Simulation summary

YTaIr2Sb2 in Pmn21 / GGA-PBEsol (remark: doubtful: the result may have an error that comes from the set-up or the analysis) / directional harmonic mean hole mass ⟨1/mh*⟩⁻¹: 0.726 m_e
As2 Ca2 Eu2 O1 in I4/mmm, superlattice, 1/1 stacking / HSE12s / maximum spin magnetic moment on a single atom: 6.945 Bohr magnetons
B2 C2 Co4 Dy1 La1 in Amm2, superlattice, 1/1 stacking / r²SCAN (remark: not the ground state) / density of electronic states g(E) within roughly 0.4 eV on either side of the Fermi level: 0.514 states/eV per atom / spin polarization near EF: -23.08 % / maximum spin magnetic moment on a single atom: 4.609 Bohr magnetons
HfZrTi2Te8 in P2/m, 2 + 2 superlattice / vdW-DF-C09 (remark: doubtful: it includes the strain energy of another functional's geometry) / heat of formation: -0.79 eV/atom
Ga1 Ir1 Li1 Ni1 in F-43m / r²SCAN / average volume per atom: 12.1 Å3/atom
Ag1 Mo1 Nb1 Ru4 Ti1 in P4/mmm, superlattice, 1/1 stacking / rSCAN / density of electronic states g(E) within roughly 0.4 eV on either side of the Fermi level: 0.517 states/eV per atom
2H-gallium phosphide / r²SCAN / directional harmonic mean hole mass ⟨1/mh*⟩⁻¹: 0.284 m_e; vs experiment: GaP (F-43m): hole mass 0.6 m_e (weighted average)
Ti4ZnRh in P4/mmm, 1 + 1 superlattice / SCAN (remark: doubtful: it includes the strain energy of another functional's geometry) / heat of formation: -0.49 eV/atom
Cu1 Dy1 O1 Te1 in P4/nmm / SevenNet-l3i5 (machine-learned potential) / c44: 3.05 GPa / highest zone-center phonon frequency of the computed cell: 458.8 cm-1 / Poisson's ratio from the Hill-averaged bulk and shear moduli: 0.408
Mg4 Pd3 Pt3 Ta2 in P4/mmm, superlattice, 1/1 stacking / r²SCAN / density of electronic states g(E) within roughly 0.4 eV on either side of the Fermi level: 0.421 states/eV per atom
Co1 Mn1 Sn1 Zr1 in F-43m / r²SCAN (remark: doubtful: the cells may be in different spin or electronic states, so their differences needn't come from the stated change) / theoretical density: 8.884 g/cm^3 / mean nearest-neighbor separation: 2.699 angstrom / avg. distance from Sn to its 8 NNs: 2.699 angstrom
PdAuSn8 in C222, 1 + 1 superlattice / SCAN / density of electronic states g(E) within roughly 0.4 eV on either side of the Fermi level: 0.373 states/eV per atom
ordered Mg0.5Cd0.5Te0.5Se0.5 in P4/mmm, superlattice, 1/1 stacking / r²SCAN / average volume per atom: 24.7 Å3/atom
ordered CuIn0.5Al0.5STe in P1 / GGA-PBEsol / directional harmonic mean hole mass ⟨1/mh*⟩⁻¹: 0.294 m_e
Ge1 Ni2 Zn2 in P-3m1 / GGA-PBEsol / compression modulus: 141 GPa
Co2 Ge1 Hf1 Si1 in I4mm, superlattice, 1/1 stacking / r²SCAN / density of electronic states g(E) within roughly 0.4 eV on either side of the Fermi level: 0.529 states/eV per atom
ordered GaP0.5Sb0.5 in Cm / PET-OMAD-S (machine-learned potential) / average volume per atom: 24.0 Å3/atom
Cu6 Ni1 Pt1 in P4/nmm, superlattice, 2/2 stacking / GGA-PBEsol / average volume per atom: 11.7 Å3/atom
Mo3 Nb2 Ti1 in Cmmm / WC / density of electronic states g(E) within roughly 0.4 eV on either side of the Fermi level: 1.060 states/eV per atom
Z-phase NbCrN / vdW-DF-cx (remark: doubtful: it includes the strain energy of another functional's geometry) / heat of formation: -1.05 eV/atom
L12 MnNi3 in Pm-3m / LDA / heat of formation: -0.03 eV/atom
Li2 O2 Sr1 in I4_1/amd / rigid-ion Morse (force field) / average volume per atom: 13.9 Å3/atom
TiWCoCu in Pm / BEEF-vdW (remark: doubtful) / maximum spin magnetic moment on a single atom: 0.376 Bohr magnetons
Ag1 Cu1 In2 in P-6m2 / HSE / average volume per atom: 19.6 Å3/atom